- reaction Ir(MeCp)(chd)* → Ir(MeCp)* + chd* on Ir(111), chd: 1,3-cyclohexadiene: harmonic transition-state theory on optB88-vdW//rev-vdW-DF2 (remark: the same calculation in rev-vdW-DF2 missed its lab check on barriers; the path may rise further; only an estimate, as no saddle converged) log₁₀ of the forward rate constant k$_{f}$ (s⁻¹) at 200 °C -0.4, log₁₀ of the forward rate constant k$_{f}$ (s⁻¹) at 300 °C 2.1, log₁₀ of the forward rate constant k$_{f}$ (s⁻¹) at 400 °C 3.9, log10 of the reverse rate constant in s⁻¹ at 300 °C, per site at unit coverages -24.3, log10 of the reaction probability per incident gas molecule at 300 °C -5.3
- Ta (#229), substitutional antimony (Sb$_{\mathrm{Ta}}$): PBEsol + defect scattering theory specific residual resistivity (dilute limit) 6.34 μΩ cm per at.%